We ran r²SCAN+rVV10 on a freestanding (110)-oriented monoclinic Hf0.5Zr0.5O2 (P21/c) thin film with a thickness of 10 cation layers (alternating Hf/Zr atomic layers, clean surfaces) (remark: not checked against measurements) and found that its mean bond length of O bound to 2 cations (at the face with the higher vacuum level) is 1.98 Å, its mean Bader charge of O bound to 2 cations (at the face with the higher vacuum level) is -1.25 e, its mean bond length of O bound to 3 cations (at the face with the higher vacuum level) is 2.11 Å and its mean Bader charge of O bound to 3 cations (at the face with the higher vacuum level) is -1.31 e. We ran r²SCAN+rVV10 on a vacuum-separated HfO2 (001) slab containing 6 cation planes and constructed from the tetragonal structure (space group P42/nmc) (indexed in a 3.6 × 3.6 × 5.2 Å basis, double-sided H2O adsorption, 1 per side per 25 Å² cell) (remark: not checked against measurements; the film left that phase as it relaxed, and what it became depends on the search) and found that its mean bond length of O bound to 2 cations (at the surface) is 2.00 Å, its mean Bader charge of O bound to 2 cations (at the surface) is -1.24 e, its mean bond length of O bound to 3 cations (at the surface) is 2.13 Å, its mean Bader charge of O bound to 3 cations (at the surface) is -1.35 e, its mean bond length of OH bound to 2 cations (at the surface) is 2.15 Å and its mean Bader charge of OH bound to 2 cations (at the surface) is -0.67 e. When a free-standing (001) film of 4 cation layers cut from polar orthorhombic (Pca21) ZrO2 (polar axis c, 1×2 cell, with 1 × (O²⁻ added on the positive face and O²⁻ taken off on the negative face) per 53 Å² cell) is calculated with r²SCAN+rVV10 (remark: not checked against measurements; it may have no barrier to the lower form; only metastable), the mean bond length of O bound to 2 cations (at the polarization's negative face) is 2.01 Å, the mean Bader charge of O bound to 2 cations (at the polarization's negative face) is -1.23 e, the mean bond length of O bound to 3 cations (at the polarization's negative face) is 2.17 Å, the mean Bader charge of O bound to 3 cations (at the polarization's negative face) is -1.34 e, the mean bond length of O bound to 4 cations (at the polarization's negative face) is 2.23 Å and the mean Bader charge of O bound to 4 cations (at the polarization's negative face) is -1.38 e. When a free-standing (112) film of 6 cation layers cut from anatase (I41/amd) TiO2 (with 3 H2O taken up on each face per 29 Å² cell) is calculated with r²SCAN+rVV10 (remark: not checked against measurements), the mean bond length of O bound to 2 cations (at the surface) is 1.89 Å, the mean Bader charge of O bound to 2 cations (at the surface) is -1.16 e, the mean bond length of O bound to 3 cations (at the surface) is 1.95 Å, the mean Bader charge of O bound to 3 cations (at the surface) is -1.16 e, the mean Bader charge of H2O bound to no cations (at the surface) is 0.02 e and the mean bond length of H2O bound to 1 cation (at the surface) is 2.17 Å. When a free-standing (10-10) film of 12 cation layers cut from α (corundum, R-3c) Al2O3 (indexed on a 4.8 × 4.8 × 13.0 Å cell, bare) is calculated with r²SCAN+rVV10 (remark: not checked against measurements), the mean bond length of O bound to 2 cations (at the surface) is 1.76 Å, the mean Bader charge of O bound to 2 cations (at the surface) is -1.63 e, the mean bond length of O bound to 3 cations (at the surface) is 1.88 Å and the mean Bader charge of O bound to 3 cations (at the surface) is -1.66 e.